Computed values

MS-B86bl run on WCo3Si5 (I-4m2, no. 119), (001) in-plane biaxial strain of +1.6% finished: D(E) averaged from about 0.2 eV below to about 0.2 eV above E_F = 0.278 states/eV per atom
revTPSS run on WMoS3Se, sheet, +2% uniaxial strain in its plane, at right angles to a shortest lattice vector (remark: doubtful) finished: ionization potential (IP) = 5.89 eV
GGA-PBEsol run on BaCaAg2As2 (P-3m1) finished: second-order elastic constant C44 = 31.57 GPa, ν_VRH = 0.255, polycrystalline longitudinal sound velocity = 4.023 km/s, polycrystalline transverse sound velocity = 2.307 km/s, Debye temperature from elastic wave velocities = 264.3 K
GGA-PBEsol run on ZrScFe7 (Cm) finished: E_f = -0.17 eV/atom
LDA run on ZrPo (P6_3/mmc, no. 194) finished: theoretical band gap E_g = 0.00 eV
PET-OMat-S (machine-learned potential) run on Cs2NaSbO4 (I-4, no. 82), at 2 GPa finished: atomic volume = 21.4 A^3/atom
r²SCAN run on CsLiZnTe2 (I-4m2, no. 119) finished: atomic volume = 31.6 A^3/atom
r2SCAN+D3(BJ) run on CTe2 (Pbcn) finished: theoretical band gap E_g = 0.99 eV